formula  symmetry  system  theory  strain-induced change in total energy [meV per atom]  uniaxial stress (+ tensile, − compressive) [GPa]
wurtzite CdTe  P63mc  +1% uniaxial strain along [1-100]  DFT-PBEsol  0.387  0.406